Simulation summary

initially bare Rh(100), after adsorbing 0.9 S per nm², reaction S(g) → S(surface), 1.15 nm² cell
functional: rev-vdW-DF2//r2SCAN+rVV10
remark: r2SCAN+rVV10 missed its lab check
mean energy of reaction for building up this coverage from zero: -6.14 eV

Zr diffusion along the coincidence interface of Mo(001) with TiN(001), 8:9 coincidence cell, rotation angle 45°, TiN strained by -0.7% and -0.7%
functional: r²SCAN
remark: this method missed its lab check; an idealized interface
energy of Zr in the substitutional position above its ground-state configuration there: 0.00 eV
energy of the Zr_Mo–V_Mo pair relative to the most stable Zr state there: 1.01 eV

Si0.5Ge0.5(100), with OH on each dimer's Si and H on its Ge, on alternate sides of the row, surface Si atom (bonded to H, Si and 2 Ge; 1.6 Å below the adsorbate-free surface's top heavy atom) beside reacted SiHMe3 (split into C3H10OSi (with OH from the slab, with no bond to the surface) and H (on Si)), coverage 0.82 per nm²
functional: r2SCAN on r2SCAN+rVV10 geometries
remark: one random arrangement of the alloy; other products may be lower
ground-state partial charge on Si from Bader analysis: 0.86 e
Bader atomic charge q(Si) in the core-hole final state, hole charge counted: -0.26 e

H2O adsorbed on Ru(0001) precovered with 1.3 hfac per nm², 1.59 nm² cell, hfac: hexafluoroacetylacetonate
functional: r2SCAN+rVV10//rev-vdW-DF2
remark: the same calculation in rev-vdW-DF2 missed its lab check on clean surfaces
chemisorption or physisorption energy (negative if bound): -1.34 eV

Al3Cu2 (#164), unsupported 1.43-nm-thick nanosheet with (11-20) faces, made, thickness of 7 atomic planes
functional: PBEsol on rescaled r2SCAN geometries
N(EF): 0.257 states/(eV atom)

the reaction Hf(NH2)I* → HfI* + NH2* on Hf/N-terminated HfN(100)
functional: harmonic transition-state theory on r2SCAN+rVV10//rev-vdW-DF2
remark: the same calculation in rev-vdW-DF2 missed its lab check on barriers
log₁₀ of the forward rate constant kf (s⁻¹) at 200 °C: -4.7
log₁₀ of the forward rate constant kf (s⁻¹) at 300 °C: -1.6
log₁₀ of the forward rate constant kf (s⁻¹) at 400 °C: 0.5
300 °C reverse rate constant per site at unit coverages, log10(k/s⁻¹): 9.9

(101) face of alpha-cristobalite SiO2 carrying 4.9 hydroxyls per square nanometre as single silanols, O atom (in C5H5O3Ru; bonded to 2 O) of the adsorbed product of the step O-Ru(C5H5)* + O3 → O-Ru(C5H5O3)* (earlier: RuCp2 binds at O-H and loses Cp as CpH), adsorbed at an areal density of 0.61/nm²
functional: r2SCAN ΔSCF on r2SCAN+rVV10 geometries
remark: its lab check passed, but had no case like this; the product may have lower forms
ΔBE_initial(O 1s) vs. substrate peak: 2.84 eV

Cl_O in amorphous In-Ga-Zn-O (In:Ga:Zn = 1:2:1), avg. over sites
functional: HSE06 (relaxed in HSE06) + transition-state theory with r2SCAN prefactors
remark: a learned potential made the glass; not checked against measurements; a lower hop is often missed; one hop doesn't show how mobile it is
log10 of the lowest-barrier hop rate per second, charge +1, Cl moving to another site, at 100 °C: -16.5
log10 of the lowest-barrier hop rate per second, charge +1, Cl moving to another site, at 250 °C: -8.2
log10 of the lowest-barrier hop rate per second, charge +1, Cl moving to another site, at 400 °C: -3.5

HfZrO4 (Pc), W on Hf's site next to interstitial H, net spin 2 μB at charge -1 and 1 μB at charge -2, in a metastable form at charge -1
functional: HSE06
remark: the host also self-traps holes; such values missed their lab check
emission linewidth at 0 K for hole capture by the -2 charge state: 0.48 eV

CoCp(CO)2 adsorbed on Co/Si-terminated CoSi(100) precovered with 15.4 H per nm², 1.56 nm² cell
functional: r2SCAN+rVV10//rev-vdW-DF2
remark: the same calculation in rev-vdW-DF2 missed its lab check on clean surfaces; the slab's lower magnetic state isn't used
chemisorption or physisorption energy (negative if bound): -1.68 eV
change in adsorption energy relative to the clean surface (positive = weaker binding): 0.82 eV

zinc blende BN, B on the N site, charge +3, spin 1/2, about C1 symmetry, nucleus: B with 3 N at 1.48 to 1.60 Å and 1 B at 1.67 Å, 1.67 Å from the atom with the most spin
functional: PBEsol on HSE06 geometries
remark: this charge is never the stable one
¹¹B isotropic HFCC: 29.4 MHz
dipolar hyperfine coupling T of ¹¹B (A∥ = a_iso + 2T): 10.6 MHz
integrated spin magnetization in the atom's Voronoi volume: 0.110 electrons

H elimination from adsorbed Co(CH2CHCH2)(CO)3 to adsorbed Co(CH2CHCH)(CO)3 on Si-terminated CoSi2(111) already carrying 8.1 H/nm², slab cell with a surface area of 1.49 nm²
functional: r2SCAN+rVV10//rev-vdW-DF2
remark: the same calculation in rev-vdW-DF2 missed its lab check on clean surfaces' barriers; the layer has a lower arrangement that the search missed; the barrier may be far too high, as the path may not begin at the reactant's lowest pose; any barrier to entering the layer is left out
transition-state energy relative to the gas-phase reactant: -0.45 eV

Al–F bond scission in adsorbed Al(CH3CH(CH2)CH3)F on Al-terminated D023-ZrAl3(110), giving Al(CH3CH(CH2)CH3)* + F*
functional: rev-vdW-DF2
remark: this method puts whole depositions too far uphill
reaction energy with each species adsorbed separately: 0.22 eV

protolytic cleavage of a ligand from TiF4 by CH3C(O)OH yielding Ti(CH3C(O)O)F3 and HF in the gas phase
functional: CCSD(T)//ωB97X-D3(BJ)
remark: the same calculation in ωB97M-V missed its lab check on activation energies; the saddle lies below the separated products; its basis overbinds saddles with such heavy atoms, so the barrier is probably too low
activation enthalpy at 298 K relative to the separated reactants on the singlet surface: 7.6 kJ mol⁻¹

α-PdCl2(110) surface, top Pd atom (originally bonded to 4 Cl) carrying 2 NMe2 (the surface has 2 Cl fewer), 1.55 nm² slab cell
functional: r2SCAN+rVV10
QTAIM charge of the Pd atom: 0.70 e
Σq_Bader over the ligands: -0.23 e
outward displacement Δz of the palladium atom: 0.97 Å
shortest bond distance from the Pd atom to the surface: 2.36 Å
remaining surface coordination of the Pd atom, ligands excluded: 2

Si3H8 adsorbed on Ni-terminated δ-Ni2Si(100) (axes b < a < c) precovered with 2.9 CH2CHCH2 per nm², slab cell with a surface area of 1.05 nm²
functional: rev-vdW-DF2
remark: the layer rearranges into a higher form than its reference, and a lower one may exist; an adsorbate has partly split; it may split as it lands
total net Bader charge summed over the adsorbate atoms: 0.05 e
ΔΦ (after minus before adsorption): 0.18 eV
maximum harmonic vibrational wavenumber of the adsorbate: 2124 1/cm

amorphous In-Zn-O with In:Zn = 5:1, O atom (bonded to 3 In; 2.88 Å from the defect) at an O vacancy holding two H (charge 0; as two H on metals; the missing O was bonded to 3 In; nearest metals In at 1.8 Å, In at 2.3 Å, In at 2.4 Å, In at 3.1 Å and In at 3.3 Å)
functional: r²SCAN
remark: such values missed their lab check; a learned potential made the glass
oxygen-17 quadrupolar coupling C_Q: 5.55 MHz
quadrupolar asymmetry: 0.12

β-PbF2(111), ligand transfer F* + AlCl(CH3)2 → Cl* + AlF(CH3)2, which hands Cl to a top Pb atom (originally bonded to 7 F), 1.35 nm² cell
functional: r2SCAN+rVV10
remark: may include a rearrangement of the surface
zero-point energy correction to the reaction energy, from separated reactants to separated products: 0.02 eV

Si–Si bond scission by aqueous HF2⁻ in SiF3-Si(SiH3)(GeH3)2 (SiGe cluster model), 3 extra explicit H2O, [etchant] = 1 M, associative pathway
functional: ωB97M-V/C-PCM//B3LYP-D4
remark: this method missed its lab check; a lower path may exist
ΔG‡(25 °C, largest rise from reactants or any earlier minimum): 40.9 kJ mol⁻¹
log10(k_Eyring/s⁻¹) per bond at 25 °C with 1 mol/L etchant: 5.6

RuO2 (#136), C interstitial migration
functional: r2SCAN+rVV10 on rescaled r2SCAN geometries
remark: not checked against measurements; run without spin, though r2SCAN would give the crystal moments; one hop wasn't confirmed by a DFT saddle, so a barrier may be higher
Em along [001] (no ZPE): 1.04 eV
Em along [001] (incl. r2SCAN ZPE): 1.00 eV

VN (#187), interstitial Cl atom, energetically most favorable site, Cl dislodges N and takes its place, 6 V and 9 N around Cl, host N moved off regular sites, for HCl decomposing to dissolved Cl and free H2
functional: RPBE on rescaled r2SCAN geometries
remark: not checked against measurements; the lowest interstitial has a host atom off its site, which may take a high barrier to reach; in the undisturbed crystal it would dissolve less, bind to vacancies much more strongly and perhaps move faster; the small cell strains the interstitial, raising its energy
E_sol (no ZPE): 9.30 eV
dissolution energy with r2SCAN zero-point correction: 9.34 eV

atomic nickel adsorbed on suspended monolayer 2H-MoS2 subjected to 2% equibiaxial tension
functional: rev-vdW-DF2
remark: not checked against measurements
uncharged-defect formation energy (μ_Ni from bulk fcc Ni): 1.37 eV

O monovacancy close to the am-SiO2/beta-Ga2O3(-201) heterointerface, 5.1 Å into the amorphous SiO2 from interface 1, total charge +1, reaction: Si-H-Si → Si-Si + H on a nearby anion
functional: r2SCAN + transition-state theory with a kT/h prefactor
remark: one path at one site in one model; the products have a lower arrangement; not checked against measurements
log10(k_rev/s⁻¹) with zero-point energy correction at 125 °C: -5.5
log10(k_rev/s⁻¹) with zero-point energy correction at 400 °C: 2.3

elementary step CHOH* → COH* + H* on the Si-terminated (210) surface of HfSi (cell with b < c < a)
functional: rev-vdW-DF2
remark: this method missed its lab check
Ea from the adsorbed reactant: 1.13 eV

protolytic elimination of HBr from SiBr2I2 + HI to form SiBrI3 in the gas phase
functional: PW6B95-D3(BJ)//ωB97X-D3(BJ)
enthalpy change of the reaction at 298 K: 7.8 kJ mol⁻¹

atomic Al on Pt(111)
functional: rev-vdW-DF2
shortest Al–Pt bond length between adsorbate and surface: 2.42 Å

SiH3CH3* → SiH2CH3* + H* on tetragonal WSi2(112), Si-terminated, 4.8 CH3 nm⁻² precoverage, slab cell with a surface area of 1.24 nm²
functional: RPBE//rev-vdW-DF2
remark: the surface itself rearranges; the layer rearranges into a higher form than its reference, and a lower one may exist; the barrier may be too low, as DFT didn't follow the whole path; DFT didn't follow the whole path; the reactant is unbound in this method, so this means little
Ea from the adsorbed reactant: 1.76 eV

Sc-O bond breaking by acid hydrolysis (H3O⁺, aqueous) in the ScCl2(H2O)-OSc(OH)2(H2O) cluster model of Sc2O3, hydrolysis in 1 M etchant with 3 extra explicit solvent waters
functional: ωB97M-V/C-PCM//B3LYP-D4
remark: this method missed its lab check; includes the metal's uptake of water; the metal may hold too few waters; forms with a further bridge, which can be much lower, were left out
Gibbs free energy of the reactant complex relative to the separated reactants at 25 °C: -185.7 kJ mol⁻¹
ΔGTS relative to the free reactants for Sc–O bond scission at 25 °C: -119.5 kJ mol⁻¹
Gibbs free energy change from the separated reactants to the product complex at 25 °C: -135.0 kJ mol⁻¹

gas-phase dissociative electron attachment e⁻ + Pt(OH)(acac) → Pt(acac)⁻ + OH, acac: acetylacetonato
functional: B2GP-PLYP-D3(BJ)//ωB97X-D3(BJ)
remark: not checked against measurements
thermochemical threshold at 0 K: 2.43 eV

bilayer of a-Al2O3 on top of a-In3GaZn2O8, O atom (bonded to 3 Al at 1.74 to 1.79 Å; 2.3 Å from the defect's centre; 5.2 Å into the amorphous Al2O3 from the interface) at an O vacancy (charge 0; 4.2 Å into the amorphous Al2O3 from the interface) in a stack
functional: r2SCAN ΔSCF on HSE06 geometries
remark: atoms' shifts narrowly missed their lab check; one small model of the interface
EB − ⟨EB⟩ for O 1s (average taken inside the amorphous Al2O3 without the defect): 0.05 eV

In-Ga-Zn oxide (amorphous, 3:1:2 metal atomic ratio), O atom (neighbours Ga at 1.92 Å (which has 5 O), Zn at 2.07 Å (4 O), In at 2.12 Å (4 O), Zn at 2.25 Å (5 O); 3.31 Å from the defect) at an O vacancy (charge 0; the missing O was bonded to 3 In; nearest metals In at 1.9 Å, In at 1.9 Å, In at 2.3 Å, Zn at 3.5 Å and Zn at 3.5 Å), 1 eV broadening applied, energy calibrant: measured ZnO peak
functional: r2SCAN with half a core hole
remark: not checked against measurements; a learned potential made the glass
X-ray absorption cross-section σ at O K-edge peak 1 of 4: 0.41 Mb
O K-edge XAS peak cross-section (peak 2 of 4): 1.43 Mb
absolute height of the 3rd of 4 oxygen K-edge absorption peaks: 0.88 Mb
maximum cross-section of the 4th of 4 peaks in the O K-edge absorption spectrum: 0.37 Mb

GaN, Pt atom occupying a Ga lattice site, charge +1, spin 1, about Cs symmetry, nucleus: N with 3 Ga at 1.95 to 1.96 Å and 1 Pt at 2.11 Å, 2.11 Å from the atom with the most spin
functional: r2SCAN on HSE06 geometries
remark: the ground state is unsure; in a test radical the isotropic part was over 25% off the all-electron value
isotropic ¹⁴N hfcc: 23.0 MHz
¹⁴N anisotropic hyperfine constant b (A∥ = a + 2b): 6.50 MHz